Formula & Case & Method & Remark & Result \\
\hline
Zn on Hf's site near the interface of amorphous HfO2 on amorphous In3GaZn2O8 & 5.8 Å into the amorphous HfO2 from interface 2, at a site bonded to 6 O & hybrid DFT (HSE06) & one site in one model; a metastable level; this method missed its lab check & (0/-1) charge transition level above the a-In3GaZn2O8 VBM 1.42 eV; (0/-1) charge transition level below the CBM of amorphous In3GaZn2O8 0.84 eV; (0/-1) charge transition level above the a-HfO2 VBM 1.33 eV; (0/-1) charge transition level below the CBM of amorphous HfO2 4.23 eV; (-1/-2) charge transition level above the a-In3GaZn2O8 VBM 1.17 eV; (-1/-2) charge transition level below the CBM of amorphous In3GaZn2O8 1.09 eV \\
O vacancy near the amorphous Al2O3/amorphous In3GaZn2O8 interface & mixed In/Zn coordination (3 In, 1 Zn), 5.4 Å inside a-In3GaZn2O8 from interface 1 & HISS & one site in one model; one charge is only metastable; the glass itself may hold the carrier; a nearby site is lower; a lower state of another sort isn't counted; a charge may be bound only by the small cell; a lower structure may be missing; the same calculation in HSE06 missed its lab check & (+2/+1) charge transition level above the a-In3GaZn2O8 VBM 3.20 eV \\